Computed values

We ran HSE on LiTlHPO$_3$ [#5] and found that its computed min. direct gap is 5.28 eV.
When Zn2NI [I-42d] is calculated with r²SCAN, the computed min. direct gap is 2.24 eV.
We ran r2SCAN+rVV10 on InCl [Fm-3m] and found that its computed min. direct gap is 1.38 eV.
We ran r2SCAN+rVV10 on BaAl$_2$Te$_4$ [#97] and found that its computed min. direct gap is 2.07 eV.